Simulation summary

Within PBE0-D3(BJ)/SMD//B3LYP-D4, Si–O bond cleavage in Si(OH)3-OGa(OH)2(H2O) (gallium silicate cluster model) by HF in aqueous solution (3 added explicit waters, c(etchant) = 1 mol/L, along the associative path) (remark: this method missed its lab check; the change with temperature is unreliable; the metal has fewer neighbors than in many solids, so may react far more easily than its film; the metal may hold too few waters; forms with a further bridge, which can be much lower, were left out) is found to have a log10 of the pseudo-first-order Eyring rate constant per bond in s⁻¹ at 80 °C and 1 mol/L etchant of 5.4.